Relaxed structures from a DFT study of these cases:
- an O vacancy with added H and OH near the interface of SiO2 on Si(001) (model 2)
- an O vacancy near the interface of SiO2 on Si(001) (model 2)

They can include metastable forms and reference structures, such as a clean host or a free molecule. Learned potentials proposed many of the starting structures, and made any amorphous part.

A periodic cell (H8O84Si167), relaxed in r2SCAN:
259
Lattice="12.1738 0 0 0 12.1738 0 0.0833 -0.0539 29.9199" pbc="T T T"
H 12.125 8.189 0.035
Si 9.069 6.962 0.192
Si 7.033 10.763 0.523
O 7.855 7.952 0.641
Si 4.101 5.257 0.657
Si 0.942 0.424 0.797
O 8.6 5.593 0.918
O 3.855 6.809 1.042
H 3.533 1.241 1.105
Si 10.058 3.022 1.069
Si 11.166 7.768 1.071
O 2.049 11.435 1.125
Si 4.918 1.771 1.204
Si 0.022 4.107 1.201
Si 10.915 11.659 1.236
Si 7.319 8.858 1.921
O 2.985 9.113 1.87
Si 6.152 0.066 2.197
Si 8.734 4.603 2.216
Si 1.136 2.347 2.28
Si 4.737 3.769 2.356
Si 12.056 6.08 2.443
Si 3.539 7.663 2.398
Si 10.996 9.67 2.443
Si 2.515 10.579 2.438
Si 9.923 1.163 2.461
Si 6.739 4.286 3.518
Si 5.589 8.015 3.485
Si 7.933 0.676 3.618
Si 9.035 9.204 3.6
Si 4.356 11.51 3.598
Si 2.957 3.016 3.664
Si 1.794 6.689 3.688
Si 10.275 5.471 3.803
Si 0.636 10.238 3.81
Si 11.649 1.825 3.856
Si 6.132 6.143 4.876
Si 3.679 1.176 4.961
Si 7.311 2.492 4.973
Si 2.392 4.851 5.033
Si 9.642 7.365 5.023
Si 4.94 9.728 4.997
Si 8.495 11.009 4.999
Si 10.974 3.668 5.139
Si 1.221 8.445 5.15
Si 0.049 12.12 5.114
Si 5.489 1.845 6.333
Si 4.292 5.497 6.285
Si 1.897 0.575 6.404
Si 9.114 3.048 6.408
Si 7.86 6.72 6.384
Si 11.501 7.905 6.415
Si 3.103 9.109 6.384
Si 6.706 10.375 6.385
Si 10.335 11.557 6.39
Si 0.617 4.283 6.468
Si 6.099 0.027 7.721
Si 4.884 3.68 7.693
Si 8.505 4.89 7.744
Si 3.681 7.287 7.723
Si 7.285 8.549 7.747
Si 9.736 1.211 7.752
Si 1.249 2.411 7.755
Si 12.143 6.105 7.797
Si 10.938 9.746 7.766
Si 2.488 10.932 7.763
Si 7.917 0.599 9.102
Si 11.583 1.793 9.109
Si 3.068 3.062 9.089
Si 6.692 4.265 9.101
Si 10.322 5.479 9.136
Si 1.832 6.735 9.098
Si 5.469 7.931 9.105
Si 9.11 9.14 9.111
Si 0.621 10.351 9.101
Si 4.301 11.585 9.108
Si 2.436 4.896 10.434
Si 6.106 6.115 10.447
Si 3.669 1.231 10.461
Si 7.278 2.408 10.451
Si 10.946 3.62 10.45
Si 9.729 7.335 10.471
Si 1.225 8.553 10.488
Si 4.892 9.766 10.473
Si 8.534 10.964 10.486
Si 12.194 12.149 10.505
Si 1.863 0.618 11.847
Si 9.114 2.972 11.789
Si 0.599 4.286 11.779
Si 4.277 5.501 11.778
Si 7.915 6.74 11.828
Si 11.543 7.958 11.841
Si 3.052 9.214 11.829
Si 6.718 10.363 11.845
Si 5.469 1.811 11.855
Si 10.368 11.511 11.88
Si 1.243 2.484 13.134
Si 8.488 4.83 13.062
Si 12.101 6.096 13.131
Si 3.699 7.358 13.089
Si 9.718 1.162 13.197
Si 4.862 3.681 13.16
Si 7.399 8.591 13.231
Si 6.035 12.136 13.235
Si 10.993 9.722 13.339
Si 2.461 10.999 13.288
Si 1.81 6.793 14.326
Si 11.591 1.851 14.45
Si 3.044 3.109 14.524
Si 6.718 4.259 14.482
Si 10.241 5.415 14.453
Si 5.523 7.97 14.466
Si 7.877 0.499 14.557
Si 0.652 10.429 14.701
Si 4.271 11.541 14.729
Si 9.189 9.099 14.772
Si 2.435 5.066 15.713
Si 7.366 2.417 15.793
Si 10.941 3.625 15.822
Si 6.287 6.181 15.762
Si 1.337 8.488 15.878
Si 12.174 0.189 15.973
Si 3.652 1.325 15.951
Si 9.357 6.993 15.964
Si 4.901 9.598 16.068
Si 8.511 10.969 16.122
O 7.78 6.593 16.429
H 0.082 8.028 16.534
Si 0.455 4.738 17.02
Si 4.19 6.08 16.983
Si 9.288 2.495 17.15
Si 10.121 0.246 17.18
Si 5.558 2.002 17.184
Si 1.758 1.051 17.318
Si 3.281 8.291 17.278
Si 6.764 9.989 17.497
Si 10.916 6.316 17.737
O 5.31 3.374 18.023
H 2.126 -0.006 18.293
O 6.04 0.905 18.283
Si 1.403 3.165 18.47
H 9.409 4.777 18.523
Si 4.278 4.462 18.636
O 8.891 3.083 18.671
O 11.422 7.549 18.68
O 10.05 5.441 18.805
O 10.596 10.03 18.753
O 2.872 3.714 18.943
O 3.037 8.592 18.88
Si 6.006 11.619 18.97
Si 7.324 8.459 19.33
Si 10.672 11.57 19.262
O 6.418 7.089 19.419
O 8.926 8.139 19.441
Si 10.482 8.595 19.471
O 4.517 11.39 19.576
O 0.555 2.983 19.832
O 12.167 11.88 19.832
O 4.911 4.976 20.033
O 7.031 11.579 20.222
Si 8.879 2.977 20.305
Si 3.029 8.363 20.488
O 9.645 11.813 20.498
Si 5.49 6.384 20.573
H 6.953 9.191 20.558
O 7.991 1.72 20.759
O 10.363 2.696 20.842
O 2.407 0.091 20.856
O 4.223 7.343 20.92
O 11.147 8.784 20.927
Si 8.2 0.143 21.038
O 8.252 4.305 20.986
O 1.563 7.875 20.972
Si 3.711 11.303 20.971
Si 0.826 0.009 21.195
Si 11.925 2.761 21.199
O 3.282 9.773 21.221
Si 0.123 7.954 21.715
O 0.272 1.377 21.846
O 11.725 6.449 21.801
O 6.409 5.991 21.855
O 4.65 11.736 22.208
O 12.165 3.905 22.285
Si 7.353 4.735 22.278
O 0.663 11.007 22.263
H 8.096 12.019 22.465
O 6.505 3.43 22.736
Si 11.981 5.351 22.943
O 0.199 8.662 23.18
Si 0.074 10.239 23.54
O 8.257 5.17 23.554
O 1.159 5.785 23.693
Si 4.634 0.006 23.759
O 4.964 1.577 23.789
O 10.722 10.746 23.759
O 10.804 5.395 24.033
Si 6.112 2.65 24.098
O 3.167 11.891 24.376
Si 9.437 4.796 24.605
O 5.739 11.403 24.63
O 9.617 3.185 24.715
O 7.376 1.877 24.772
O 8.229 10.632 24.776
O 5.611 6.351 24.944
O 6.334 8.879 24.942
O 0.964 10.548 24.864
O 3.246 5.202 24.99
Si 9.75 11.1 25.004
O 5.516 3.74 25.12
O 9.689 0.544 25.197
Si 1.661 5.4 25.165
Si 6.748 10.387 25.348
Si 8.871 1.928 25.407
Si 4.748 5.096 25.497
Si 2.401 10.994 25.472
O 0.97 3.981 25.585
Si 6.048 7.602 25.87
O 3.304 9.71 25.867
O 9.178 5.449 26.064
O 1.301 6.62 26.176
O 10.342 10.196 26.203
O 2.92 2.481 26.523
Si 1.38 2.917 26.744
O 7.372 7.248 26.724
O 0.458 1.559 26.799
O 4.852 7.913 26.911
O 2.183 11.784 26.863
O 8.781 2.238 26.99
O 6.686 10.533 26.979
O 4.723 5.177 27.113
H 3.623 2.633 27.164
Si 8.269 6.023 27.27
Si 3.729 9.004 27.27
O 12.027 8.501 27.472
Si 1.101 7.43 27.567
Si 11.15 9.88 27.553
Si 0.924 0.239 27.653
O 7.299 4.813 27.763
O 12.043 11.205 27.842
O 2.429 8.3 27.92
O 5.417 2.924 28.07
O 1.145 3.695 28.126
Si 5.761 4.516 28.146
O 5.504 0.299 28.245
O 4.419 10.061 28.3
Si 5.835 10.872 28.345
O 9.294 0.163 28.468
Si 8.881 1.731 28.506
O 9.155 6.592 28.507
O 0.92 6.28 28.712
O 10.018 9.798 28.737
Si 5.863 1.68 29.023
O 1.29 0.758 29.148
O 7.459 1.827 29.262
Si 1.31 4.79 29.28
O 9.876 2.66 29.377
O 5.488 5.134 29.605
Si 9.401 11.105 29.557
O 2.88 4.724 29.739

A periodic cell (H8O84Si167, charge -1, net moment 1 μB), relaxed in r2SCAN:
259
Lattice="12.1738 0 0 0 12.1738 0 0.0833 -0.0539 29.9199" pbc="T T T"
H 12.111 8.18 0.043
Si 9.068 6.946 0.19
Si 7.033 10.751 0.529
O 7.854 7.938 0.634
Si 4.108 5.239 0.657
Si 0.936 0.411 0.809
O 8.591 5.567 0.892
O 3.834 6.786 1.042
H 3.528 1.239 1.061
Si 10.065 3.014 1.077
Si 11.157 7.753 1.083
O 2.041 11.418 1.124
Si 4.913 1.761 1.199
Si 0.026 4.098 1.224
Si 10.91 11.646 1.241
Si 7.313 8.837 1.923
O 2.975 9.095 1.861
Si 6.139 0.051 2.202
Si 8.728 4.593 2.21
Si 1.132 2.33 2.294
Si 4.731 3.753 2.361
Si 3.528 7.647 2.401
Si 10.982 9.658 2.449
Si 2.504 10.559 2.44
Si 9.911 1.153 2.461
Si 12.047 6.07 2.459
Si 6.735 4.273 3.517
Si 5.58 7.997 3.484
Si 7.92 0.664 3.621
Si 9.019 9.188 3.604
Si 4.341 11.495 3.601
Si 2.954 2.998 3.674
Si 1.789 6.675 3.698
Si 10.255 5.462 3.803
Si 0.625 10.221 3.813
Si 11.633 1.812 3.862
Si 6.111 6.122 4.875
Si 3.667 1.157 4.967
Si 7.294 2.48 4.974
Si 2.38 4.832 5.04
Si 9.628 7.351 5.03
Si 4.926 9.708 4.996
Si 8.478 10.994 5.001
Si 10.951 3.658 5.142
Si 0.033 12.104 5.116
Si 1.203 8.429 5.157
Si 5.473 1.828 6.343
Si 4.275 5.475 6.299
Si 1.876 0.561 6.407
Si 9.095 3.034 6.415
Si 7.841 6.702 6.385
Si 11.484 7.885 6.428
Si 3.086 9.091 6.387
Si 6.689 10.36 6.389
Si 10.32 11.541 6.394
Si 0.599 4.265 6.473
Si 6.081 0.009 7.732
Si 4.854 3.652 7.715
Si 3.655 7.266 7.732
Si 9.726 1.197 7.755
Si 1.227 2.393 7.763
Si 8.483 4.874 7.752
Si 12.126 6.086 7.805
Si 7.262 8.53 7.753
Si 10.918 9.729 7.768
Si 2.455 10.913 7.757
Si 7.91 0.58 9.102
Si 11.567 1.779 9.122
Si 3.035 3.03 9.117
Si 6.665 4.246 9.11
Si 10.303 5.457 9.142
Si 1.811 6.716 9.113
Si 5.44 7.916 9.112
Si 9.09 9.119 9.113
Si 0.594 10.335 9.103
Si 4.263 11.568 9.097
Si 3.627 1.182 10.485
Si 7.272 2.389 10.45
Si 10.932 3.607 10.47
Si 2.407 4.876 10.453
Si 6.066 6.095 10.454
Si 9.709 7.313 10.476
Si 1.188 8.537 10.496
Si 4.835 9.756 10.466
Si 8.516 10.945 10.486
Si 12.173 12.128 10.516
Si 5.457 1.775 11.832
Si 9.099 2.966 11.806
Si 0.576 4.272 11.818
Si 4.24 5.482 11.801
Si 7.883 6.723 11.819
Si 3.003 9.194 11.845
Si 6.66 10.374 11.806
Si 1.827 0.544 11.899
Si 11.517 7.934 11.857
Si 10.351 11.494 11.886
Si 1.235 2.444 13.141
Si 4.869 3.634 13.132
Si 8.475 4.833 13.079
Si 3.62 7.34 13.108
Si 9.697 1.141 13.204
Si 12.079 6.093 13.18
Si 7.299 8.595 13.16
Si 6.008 12.124 13.242
Si 10.954 9.696 13.34
Si 2.395 10.908 13.383
Si 11.58 1.819 14.449
Si 1.781 6.753 14.42
Si 5.456 7.958 14.438
Si 3.081 3.027 14.496
Si 6.696 4.236 14.473
Si 10.205 5.453 14.505
Si 7.846 0.517 14.575
Si 9.059 9.16 14.654
Si 4.259 11.501 14.749
Si 0.568 10.277 14.836
Si 2.502 4.957 15.681
Si 6.177 6.152 15.712
Si 7.386 2.44 15.824
Si 10.918 3.624 15.794
Si 9.141 7.11 15.825
Si 12.152 0.141 15.983
Si 3.676 1.285 15.975
Si 1.273 8.303 16.135
Si 4.925 9.576 16.08
Si 8.483 10.982 16.115
O 7.639 6.636 16.371
Si 0.542 4.529 16.938
Si 4.178 6.034 17.009
H 9.922 7.3 17.05
Si 10.108 0.234 17.193
Si 5.587 1.998 17.207
Si 9.336 2.546 17.174
Si 1.777 0.936 17.321
Si 3.354 8.285 17.319
Si 6.78 9.97 17.52
Si 0.39 6.72 17.771
O 5.369 3.35 18.092
H 2.148 12.006 18.242
O 6.098 0.877 18.271
Si 1.466 3.038 18.465
O 9.118 3.256 18.661
Si 4.284 4.416 18.659
O 11.346 7.266 18.715
O 10.635 9.861 18.688
O 1.623 6.378 18.827
O 3.209 8.704 18.928
O 2.93 3.571 18.958
Si 6.024 11.613 18.992
Si 10.675 11.415 19.204
Si 7.345 8.415 19.333
O 8.927 7.993 19.444
Si 10.482 8.428 19.42
O 6.389 7.08 19.454
O 4.519 11.443 19.588
H 1.496 6.738 19.719
O 0.569 2.925 19.814
O 12.16 11.742 19.807
O 4.85 4.983 20.07
Si 8.967 3.061 20.259
O 7.006 11.605 20.284
O 9.638 11.651 20.44
Si 3.121 8.443 20.523
O 8.147 1.714 20.568
Si 5.47 6.371 20.607
H 7.038 9.175 20.565
O 2.375 0.088 20.838
O 11.144 8.675 20.881
Si 8.262 0.155 20.976
O 10.405 2.883 20.956
O 8.228 4.323 20.959
O 4.236 7.362 20.998
O 1.609 7.977 20.977
Si 3.722 11.368 20.983
Si 11.981 2.756 21.209
Si 0.795 12.124 21.161
O 3.362 9.826 21.301
Si 0.146 7.945 21.717
O 0.198 1.306 21.803
O 11.876 6.393 21.763
O 6.387 5.955 21.886
O 4.636 11.871 22.209
O 0.205 3.863 22.302
Si 7.353 4.707 22.275
O 0.672 10.961 22.253
H 8.203 -0.008 22.429
O 6.543 3.373 22.731
Si 12.076 5.305 22.936
O 0.164 8.64 23.181
O 8.265 5.14 23.548
Si 0.075 10.224 23.543
O 1.188 5.811 23.748
Si 4.63 0.045 23.782
O 10.732 10.748 23.761
O 4.95 1.614 23.889
O 10.823 5.335 23.939
Si 6.146 2.651 24.126
O 3.168 11.887 24.389
Si 9.466 4.776 24.58
O 5.746 11.409 24.605
O 9.642 3.168 24.721
O 7.402 1.859 24.791
O 8.239 10.647 24.769
O 5.598 6.39 24.937
O 6.346 8.896 24.936
O 0.978 10.52 24.857
O 3.275 5.159 25.007
Si 9.762 11.092 25.014
O 5.603 3.789 25.124
O 9.72 0.533 25.223
Si 1.698 5.391 25.207
Si 6.756 10.404 25.341
Si 8.898 1.917 25.426
Si 4.784 5.112 25.505
Si 2.407 10.978 25.48
O 0.992 3.973 25.603
Si 6.067 7.622 25.871
O 3.314 9.698 25.873
O 9.223 5.456 26.035
O 1.355 6.608 26.221
O 10.352 10.162 26.195
O 2.924 2.472 26.595
O 7.408 7.245 26.688
O 0.465 1.552 26.803
Si 1.381 2.914 26.777
O 4.893 7.938 26.936
O 2.177 11.768 26.867
O 8.807 2.237 27.002
O 6.693 10.547 26.968
O 4.759 5.199 27.119
H 3.627 2.676 27.222
Si 8.305 6.024 27.249
Si 3.752 9.014 27.287
O 12.053 8.497 27.481
Si 1.131 7.431 27.604
Si 11.155 9.866 27.558
Si 0.923 0.231 27.662
O 7.328 4.822 27.747
O 12.034 11.202 27.83
O 2.458 8.306 27.945
O 5.444 2.939 28.069
O 1.105 3.704 28.141
O 5.536 0.318 28.231
Si 5.793 4.529 28.154
O 4.429 10.092 28.298
Si 5.856 10.89 28.348
O 9.283 0.148 28.468
Si 8.899 1.722 28.519
O 9.176 6.594 28.494
O 0.943 6.285 28.746
O 10.018 9.788 28.732
Si 5.882 1.692 29.029
O 1.284 0.746 29.155
O 7.477 1.847 29.271
Si 1.317 4.784 29.307
O 9.911 2.639 29.378
O 5.508 5.139 29.612
Si 9.4 11.092 29.565
O 2.902 4.698 29.711

A periodic cell (H8O84Si167, charge -1, net moment 1 μB), relaxed in r2SCAN:
259
Lattice="12.1738 0 0 0 12.1738 0 0.0833 -0.0539 29.9199" pbc="T T T"
H 12.112 8.177 0.038
Si 9.065 6.947 0.197
Si 7.031 10.752 0.536
O 7.855 7.945 0.638
Si 4.101 5.245 0.667
Si 0.94 0.414 0.808
O 8.585 5.576 0.911
O 3.851 6.797 1.047
H 3.525 1.237 1.092
Si 10.058 3.014 1.068
Si 11.16 7.754 1.081
O 2.047 11.423 1.126
Si 4.912 1.76 1.21
Si 0.021 4.094 1.212
Si 10.914 11.648 1.241
Si 7.319 8.844 1.929
O 2.984 9.104 1.865
Si 6.146 0.056 2.209
Si 8.732 4.592 2.219
Si 1.136 2.335 2.29
Si 4.735 3.757 2.365
Si 3.538 7.655 2.405
Si 10.992 9.66 2.448
Si 2.512 10.566 2.443
Si 9.92 1.156 2.461
Si 12.055 6.069 2.451
Si 6.74 4.275 3.521
Si 5.589 8.006 3.488
Si 7.932 0.667 3.623
Si 9.031 9.192 3.606
Si 4.349 11.501 3.606
Si 2.958 3.003 3.675
Si 1.795 6.68 3.696
Si 10.269 5.463 3.804
Si 0.634 10.226 3.815
Si 11.643 1.816 3.862
Si 6.127 6.132 4.874
Si 3.677 1.165 4.97
Si 7.308 2.483 4.975
Si 2.391 4.841 5.04
Si 9.646 7.355 5.029
Si 4.939 9.716 5.001
Si 8.494 10.999 5.003
Si 10.966 3.661 5.144
Si 0.047 12.11 5.122
Si 1.218 8.436 5.159
Si 5.488 1.836 6.342
Si 4.291 5.489 6.292
Si 1.893 0.566 6.413
Si 9.109 3.037 6.416
Si 7.859 6.707 6.384
Si 11.501 7.893 6.429
Si 3.102 9.101 6.391
Si 6.705 10.367 6.39
Si 10.333 11.546 6.4
Si 0.613 4.272 6.475
Si 6.098 0.017 7.73
Si 4.88 3.672 7.702
Si 8.503 4.88 7.75
Si 3.677 7.277 7.732
Si 7.285 8.537 7.749
Si 9.733 1.203 7.758
Si 1.244 2.401 7.763
Si 12.145 6.094 7.807
Si 10.94 9.736 7.775
Si 2.483 10.922 7.771
Si 7.916 0.587 9.111
Si 11.578 1.784 9.117
Si 3.065 3.054 9.097
Si 6.688 4.256 9.109
Si 10.319 5.468 9.142
Si 1.833 6.726 9.11
Si 5.469 7.922 9.109
Si 9.109 9.129 9.116
Si 0.619 10.344 9.112
Si 4.298 11.578 9.115
Si 2.436 4.887 10.446
Si 3.665 1.223 10.469
Si 7.276 2.397 10.459
Si 10.941 3.611 10.46
Si 6.102 6.107 10.454
Si 9.729 7.324 10.48
Si 1.222 8.543 10.5
Si 4.892 9.756 10.476
Si 8.534 10.954 10.492
Si 12.19 12.14 10.517
Si 9.111 2.961 11.798
Si 0.594 4.278 11.789
Si 4.276 5.492 11.791
Si 7.914 6.728 11.837
Si 3.054 9.203 11.836
Si 6.715 10.354 11.85
Si 1.859 0.609 11.857
Si 5.465 1.804 11.865
Si 11.54 7.947 11.853
Si 10.364 11.501 11.889
Si 1.237 2.475 13.142
Si 8.485 4.819 13.073
Si 12.092 6.085 13.144
Si 3.696 7.349 13.105
Si 9.713 1.15 13.207
Si 4.862 3.676 13.178
Si 7.396 8.583 13.236
Si 6.034 12.128 13.242
Si 10.992 9.711 13.344
Si 2.463 10.988 13.29
Si 1.802 6.783 14.34
Si 11.585 1.843 14.459
Si 3.037 3.104 14.533
Si 6.719 4.25 14.502
Si 10.233 5.396 14.473
Si 5.524 7.961 14.479
Si 7.872 0.494 14.57
Si 0.655 10.417 14.702
Si 4.27 11.533 14.735
Si 9.188 9.086 14.772
Si 2.425 5.058 15.731
Si 7.375 2.411 15.814
Si 10.919 3.6 15.849
Si 6.288 6.177 15.777
Si 1.342 8.484 15.889
Si 12.18 0.174 15.972
Si 3.654 1.32 15.951
Si 9.354 6.988 15.97
Si 4.909 9.594 16.081
Si 8.52 10.959 16.122
O 7.777 6.599 16.459
H 0.1 8.034 16.579
Si 0.437 4.709 17.029
Si 4.186 6.076 16.992
Si 10.131 0.23 17.173
Si 5.552 2.004 17.186
Si 9.282 2.475 17.198
Si 1.764 1.041 17.315
Si 3.287 8.289 17.281
Si 6.775 9.995 17.509
Si 10.905 6.289 17.724
O 5.294 3.368 18.039
H 2.132 -0.005 18.302
O 6.016 0.907 18.296
Si 1.402 3.146 18.473
Si 4.266 4.46 18.645
O 8.834 2.874 18.742
O 10.007 5.276 18.663
O 11.398 7.508 18.707
O 10.502 9.992 18.791
O 3.027 8.588 18.888
O 2.859 3.717 18.966
H 9.171 5.625 18.993
Si 6.015 11.626 18.983
Si 7.323 8.457 19.331
Si 10.658 11.545 19.255
O 6.387 7.107 19.44
O 8.91 8.015 19.445
Si 10.451 8.55 19.488
O 4.529 11.374 19.599
O 0.553 2.933 19.833
O 12.169 11.799 19.824
O 4.902 4.975 20.046
O 7.047 11.628 20.229
Si 8.871 2.959 20.351
Si 3.008 8.36 20.492
O 9.662 11.852 20.505
Si 5.464 6.386 20.587
H 7.018 9.203 20.571
O 2.395 0.077 20.864
O 10.369 2.806 20.907
O 4.193 7.335 20.94
O 11.105 8.74 20.95
O 8.038 1.731 20.983
O 8.205 4.322 20.953
O 1.539 7.877 20.973
Si 3.703 11.294 20.98
Si 8.219 0.132 21.093
Si 0.81 -0.028 21.186
Si 11.938 2.752 21.212
O 3.266 9.765 21.232
Si 0.104 7.928 21.724
O 0.225 1.331 21.831
O 11.733 6.41 21.804
O 6.393 6.003 21.868
O 4.638 11.724 22.221
O 0.098 3.876 22.303
Si 7.334 4.737 22.273
O 0.661 10.976 22.267
H 8.115 11.881 22.487
O 6.477 3.446 22.745
Si 12.01 5.317 22.949
O 0.178 8.636 23.189
O 8.265 5.156 23.536
Si 0.068 10.216 23.546
O 1.161 5.799 23.717
Si 4.628 -0.001 23.769
O 4.954 1.572 23.791
O 10.72 10.732 23.765
O 10.813 5.342 24.018
Si 6.102 2.645 24.099
O 3.164 11.882 24.391
Si 9.436 4.776 24.597
O 5.74 11.4 24.636
O 9.605 3.166 24.72
O 7.367 1.866 24.762
O 8.227 10.607 24.783
O 6.32 8.872 24.945
O 0.965 10.525 24.865
O 3.25 5.196 24.996
O 5.616 6.339 24.955
Si 9.745 11.082 25.011
O 5.512 3.727 25.135
O 9.677 0.526 25.199
Si 1.668 5.399 25.183
Si 8.858 1.91 25.411
Si 6.743 10.376 25.356
Si 4.75 5.086 25.51
Si 2.397 10.978 25.482
O 0.979 3.975 25.592
Si 6.047 7.594 25.879
O 3.302 9.697 25.876
O 9.175 5.444 26.05
O 1.311 6.614 26.197
O 10.342 10.178 26.206
O 2.922 2.471 26.541
O 7.379 7.246 26.722
O 0.46 1.553 26.802
Si 1.381 2.911 26.756
O 4.853 7.905 26.922
O 2.174 11.771 26.87
O 8.765 2.218 26.991
O 6.684 10.52 26.983
O 4.72 5.17 27.125
H 3.623 2.63 27.182
Si 8.272 6.015 27.268
Si 3.732 8.997 27.284
O 12.031 8.496 27.481
Si 1.104 7.425 27.588
Si 11.146 9.871 27.563
Si 0.919 0.233 27.662
O 7.295 4.808 27.754
O 12.033 11.201 27.839
O 2.432 8.296 27.937
O 5.419 2.917 28.076
O 1.139 3.694 28.131
O 5.513 0.294 28.241
Si 5.762 4.508 28.157
O 4.421 10.059 28.305
Si 5.842 10.867 28.358
O 9.283 0.148 28.47
Si 8.878 1.718 28.512
O 9.157 6.579 28.505
O 0.921 6.273 28.726
O 10.012 9.789 28.74
Si 5.863 1.672 29.033
O 1.286 0.75 29.154
O 7.459 1.827 29.27
Si 1.311 4.78 29.296
O 9.883 2.647 29.369
O 5.491 5.127 29.613
Si 9.397 11.095 29.57
O 2.886 4.715 29.733
